Computed values

## Si(111), with one H on each top Si atom, etch step (*Si)GeH2F + HCl(g) → *SiH + GeH2ClF(g) (HCl breaking the last Ge-Si back bond), 1.15 nm² cell
r2SCAN+rVV10 results
remark: this method missed its lab check on barriers
activation barrier relative to the adsorbed reactants: 1.48 eV
energy of the transition state with respect to the infinitely separated reactants: 1.17 eV
reverse barrier from the adsorbed products: 1.62 eV

## α-cristobalite SiO2(101) with 4.9 single silanols per nm², reaction O-Zr(NMe2)3* → O-Zr(NMe2)(NMeCH2)* + HNMe2 (hydrogen transfer between ligands; following O-H* + Zr(NMe2)4 → O-Zr(NMe2)3* + HNMe2; the grafted Zr is bonded to one O and one OH of the surface), 1.63 nm² cell
RPBE//r2SCAN+rVV10 results
remark: not checked against measurements; a lower path may exist
E_act: 1.42 eV

## fivefold-coordinated site on ScF3(100), ligand transfer F* + HCl → Cl* + HF, which hands Cl to a top Sc atom (originally bonded to 5 F), 1.62 nm² surface cell
r2SCAN+rVV10 results
remark: this method missed its lab check on barriers; a barrierless path may exist; a higher saddle may lie on the way; a lower path may exist; the saddle covers only a later part of the step; the saddle may be that of another motion
ΔE‡ relative to the initial state: 0.72 eV
E_TS − E_separated reactants: -0.29 eV
overall activation energy with desorption included, taken as the largest climb from any state to a later one: 1.05 eV

## OH/H-terminated Si0.5Ge0.5(100) (OH on Si and H on Ge in each dimer, alternating sides of the row), etch step (*Ge)(*GeH)(*Si)Si(OH) + HF(g) + HF(g) → (*GeH)(*Si)SiF(OH) + *GeH + HF(g) (HF breaking the Si-Ge back bond, with a second HF as the proton's relay), attack on the 2.39 Å bond of Si, initial distances to O, Si, Ge and Ge of 1.66, 2.36, 2.39 and 2.47 Å respectively, 1.22 nm² slab cell
HSE06-D3(BJ)//r2SCAN+rVV10 results
remark: r2SCAN+rVV10 missed its lab check on barriers; one random arrangement of the alloy
activation barrier relative to the adsorbed reactants: 1.84 eV
energy of the transition state with respect to the infinitely separated reactants: 0.52 eV
reverse barrier from the adsorbed products: 1.44 eV

## amorphous Si3N4 with 4.3 NH2 and 4.3 NH per nm², reaction N-H* + MoO2(acac)2 → N-MoO2(acac)* + Hacac (MoO2(acac)2 = bis(acetylacetonato)dioxomolybdenum) at a full inhibitor layer of acetylacetone (enol) (bound by Hacac + NH2* → C5H7O2* + NH3; 3.4 per nm²), 1.16 nm² cell
rev-vdW-DF2//r2SCAN+rVV10 results
remark: not checked against measurements; crowded by its periodic images; from a constrained structure, not a true saddle; its edge-sharing tetrahedra may be unusually reactive; one patch of a glass that a learned potential made; the slab has a lower form
activation energy from the adsorbed state: 4.77 eV

## W(110) clean surface, reaction MoOCl4 → MoOCl3* + Cl* (dissociative adsorption), 1.13 nm² surface cell
r2SCAN+rVV10 results
remark: this method missed its lab check on barriers; no saddle was found
ΔE‡ (from the start of the path): 0.00 eV

## monoclinic ZrO2(-111), hydroxylated (4.5 bridging OH per nm²), reaction O-H* + Hf(MeCp)2Me2 → O-Hf(MeCp)2Me* + CH4 (Hf(MeCp)2Me2 = dimethylbis(methylcyclopentadienyl)hafnium), 1.33 nm² supercell
rev-vdW-DF2//r2SCAN+rVV10 results
remark: r2SCAN+rVV10 missed its lab check on barriers; a lower path may exist
activation energy from the adsorbed state: 0.49 eV
energy of the transition state with respect to the separated reactants: -0.43 eV

## Cu2O(100) with 5.6 bridging OH per nm² (a model of copper's native oxide), reaction butanal → C4H7O* + H* (as an enolate), 1.43 nm² cell
optB88-vdW//r2SCAN+rVV10 results
remark: r2SCAN+rVV10 missed its lab check on barriers; a lower path may exist
activation energy from the adsorbed state: 1.57 eV
energy of the transition state with respect to the separated reactants: 0.81 eV

## amorphous Al2O3 with 7.2 OH per nm², reaction O-[C4H12NSi]* + Mo(NtBu)2(NMe2)2 → O-Mo(NtBu)2(NMe2)* + [C4H12NSi]NMe2 (Mo(NtBu)2(NMe2)2 = bis(tert-butylimido)bis(dimethylamido)molybdenum) at a full inhibitor layer of bis(dimethylamino)dimethylsilane (bound by SiMe2(NMe2)2 + H* → SiC4H12N* + C2H7N; 1.8 per nm²), less one molecule per cell,, 1.11 nm² cell
ωB97M-V//r2SCAN+rVV10 results
remark: not checked against measurements; an unconfirmed saddle; crowded by its periodic images; one patch of a glass that a learned potential made; other bonds change too; the slab has a lower form
activation energy from the adsorbed state: 1.47 eV

## clean TiN (100) facet, reaction Ru(dmbd)(CO)3 → Ru(dmbd)(CO)2* + CO* (Ru(dmbd)(CO)3 = tricarbonyl(2,3-dimethylbutadiene)ruthenium), 1.16 nm² supercell
r2SCAN+rVV10 results
remark: this method missed its lab check on barriers
activation energy from the adsorbed state: 0.80 eV
energy of the transition state with respect to the separated reactants: -0.99 eV

## bare cubic TaN(100), distorted, reaction H2 → H* + H* (on the surface's metal atoms), 1.54 nm² cell
optB88-vdW//r2SCAN+rVV10 results
remark: r2SCAN+rVV10 missed its lab check on barriers; a structure isn't fully relaxed; its electronic state is in doubt; the ideal slab's distortion is peculiar to this cell
activation energy from the adsorbed state: 0.40 eV
energy of the transition state with respect to the separated reactants: 0.32 eV

## otherwise H-terminated Si(001)-(2×1), reaction Ge2H6(g) → GeH3* + GeH3* (dissociative adsorption; GeH3 goes to the Si atom and GeH3 to the C atom) at the two atoms of one dimer (bare Si and bare C), 2.36 nm² surface cell
ωB97M-V//r2SCAN+rVV10 results
remark: r2SCAN+rVV10 missed its lab check on barriers
activation barrier relative to the adsorbed state: 0.61 eV
E_TS − E(separated reactants): 0.18 eV
overall energy barrier (largest rise from any state to a later one): 0.61 eV

## a-SiOCN containing 11 at.% H (Si40O40N18C10H14 cell), reaction Si-N + NH3 → Si-NH2 + H-N of one molecule with one Si-N bond, attack on Si with 1 O, 2 N and 1 C ligands, at one bond of length 1.8 Å selected for a low TS, leaving N bridging 3 Si at 111° and 131° relative to the bond
r2SCAN on r2SCAN+rVV10 geometries results
remark: barely checked against measurements; the glass is a bond-switching model; other bonds change too; probably about 0.2 eV too low, to judge by coupled cluster on molecules; includes the molecule's move from another atom, where it may react more easily
activation energy E_a from the lowest-energy pre-reaction state at the bond: 0.71 eV

## hydroxylated hexagonal La2O3(0001), with 10.0 OH per nm², reaction SiMe3(NMe2) → SiMe3* + NMe2* (with further changes of bonds; SiMe3(NMe2) = (dimethylamino)trimethylsilane), 1.20 nm² cell
rev-vdW-DF2//r2SCAN+rVV10 results
remark: r2SCAN+rVV10 missed its lab check on barriers; the slab has a lower form; the surface has many forms, and lower ones may exist
activation energy from the adsorbed state: 1.12 eV
energy of the transition state with respect to the separated reactants: 0.45 eV

## amorphous HfO2 surface with an OH density of 6.7 nm⁻², reaction C3H9OSi* + H2O → C3H10OSi + OH* at a full inhibitor layer of (dimethylamino)trimethylsilane (bound by SiMe3(NMe2) + H* → SiC3H9* + C2H7N; 2.5 per nm²), 1.19 nm² supercell
rev-vdW-DF2//r2SCAN+rVV10 results
remark: r2SCAN+rVV10 missed its lab check on layers' densities and losses; one patch of a glass that a learned potential made
activation energy from the adsorbed state: 0.99 eV
energy of the transition state with respect to the separated reactants: 0.14 eV
reaction energy with the products still adsorbed, referenced to the separated reactants: -0.17 eV
ΔE_r for non-interacting reactants going to non-interacting products: 0.45 eV
reaction energy for desorption of the gaseous product: 0.62 eV

## clean InP(001)-2×4 with mixed dimers, reaction CBr4(g) → CBr3* + Br* (dissociative adsorption; CBr3 goes to the In atom and Br to the P atom) at the two atoms of one dimer (bare In and bare P), 2.77 nm² cell
RPBE//r2SCAN+rVV10 results
remark: r2SCAN+rVV10 missed its lab check on barriers
activation barrier relative to the adsorbed state: 0.46 eV
E_TS − E(separated reactants): 0.41 eV
activation energy for the back reaction: 0.95 eV

## amorphous InGaZnO4 with 6.9 OH per nm², reaction O-H* + O-SiH3* → (O)2SiH2* + H2 (later ligand exchange; following O-H* + SiH3(NiPr2) → O-SiH3* + HNiPr2; the grafted Si is bonded to one O of the surface), 1.16 nm² cell
r2SCAN+rVV10 results
remark: this method missed its lab check on barriers; a higher saddle may lie on the way; may be largely strain; one patch of a glass that a learned potential made
E_act: 1.13 eV
reverse barrier from the adsorbed products: 1.96 eV

## amorphous TiO2 with 4.1 OH per nm², reaction Ru(chd)(CO)3 → Ru(chd)(CO)2* + CO (Ru(chd)(CO)3 = tricarbonyl(1,3-cyclohexadiene)ruthenium), 1.46 nm² cell
r2SCAN+rVV10 results
remark: this method missed its lab check on barriers; a lower path may exist; one patch of a glass that a learned potential made
activation energy from the adsorbed state: 1.67 eV
energy of the transition state with respect to the separated reactants: 0.74 eV

## hydroxylated wurtzite ZnO(0001), with 5.6 bridging OH per nm², reaction O-H* + ZnEt2 → O-ZnEt* + C2H6 (first ligand exchange), 1.08 nm² cell
RPBE//r2SCAN+rVV10 results
remark: r2SCAN+rVV10 missed its lab check on barriers; a barrierless path may exist; a higher saddle may lie on the way; the polar slab has an unscreened field
reaction barrier starting from an intermediate, E_act: 0.78 eV
E_TS − E(separated reactants): 0.43 eV
reverse barrier from the adsorbed products: 1.20 eV

## clean Mo(110) surface, reaction CH3S* + H2 → MeSH + H* at a full inhibitor layer of methanethiol (bound by MeSH → CH3S* + ½ H2; 7.8 per nm²), 1.54 nm² supercell
rev-vdW-DF2//r2SCAN+rVV10 results
remark: r2SCAN+rVV10 missed its lab check on layers' densities and losses
activation energy from the adsorbed state: 1.03 eV
energy of the transition state with respect to the separated reactants: 0.98 eV
reaction energy with the products still adsorbed, referenced to the separated reactants: 0.84 eV
ΔE_r for non-interacting reactants going to non-interacting products: 1.26 eV
energy of the separated products relative to the separated reactants, with surface annealing: 0.77 eV
reaction energy for desorption of the gaseous product: 0.42 eV

## Ge(100)-(2×1) surface with every surface dimer terminated by one Cl per atom, etch step (*Ge)2GeCl2 → the surface without it + GeCl2(g) (GeCl2 leaving; once the site has reacted with 1 Cl2), 1.28 nm² surface cell
RPBE//r2SCAN+rVV10 results
remark: r2SCAN+rVV10 missed its lab check on barriers; a lower path may exist; includes the strain of a crowded layer
E_act: -0.02 eV
reverse barrier from the adsorbed products: 0.44 eV
overall activation energy with desorption included, taken as the largest climb from any state to a later one: 0.00 eV

## AlN(0001), with NH2 on three in four of the top Al atoms and NH3 on the rest, etch step *Al + *NH2 + HF(g) + HF(g) → *Al-F + HF(g) + NH3(g) (HF turning NH2 into NH3, with a second HF as the proton's relay), 1.00 nm² cell
RPBE//r2SCAN+rVV10 results
remark: not checked against measurements; a higher saddle may lie on the way; the polar slab has an unscreened field; the saddle covers only a later part of the step
E_act (measured from the beginning of the reaction pathway): 2.12 eV
energy of the transition state with respect to the infinitely separated reactants: 1.14 eV

## otherwise clean (001) surface of GaAs in the β2(2×4) structure, reaction Ga(CH3)2* → GaCH3* + CH3* (decomposition of an adsorbed fragment; the group's CH3 moves to a surface Ga atom that is two bonds from its site, and its Ga atom bonds to a surface As atom that is bonded to its site) at a threefold atom at the trench's edge and the dimer atom that it bears (Ga-CH3 and As-Ga(CH3)2), 2.55 nm² surface cell
ωB97M-V//r2SCAN+rVV10 results
remark: r2SCAN+rVV10 missed its lab check on barriers; the surface rearranged as it relaxed
E_act: 1.30 eV
activation energy for the back reaction: 0.90 eV

## clean Cu(111) surface, reaction [C4H9O3P]H* + RuO4 → [C4H9O3P]ORuO2(OH)* at a full inhibitor layer of butylphosphonic acid (bound by BuPO3H2 → PC4H10O3* + ½ H2; 5.4 per nm²), 1.48 nm² supercell
r2SCAN+rVV10 results
remark: not checked against measurements; the adsorbed precursor is ionized, so this holds only at about one per cell
activation energy from the adsorbed state: 1.22 eV